Computed values

When Ga₈CoMg₂ in P4/mmm is calculated with r2SCAN, the lightness in the CIE L*a*b* color space is 90, the colour parameter a* is 0.00, the b* is 1 and the CIELAB chroma C* is 1.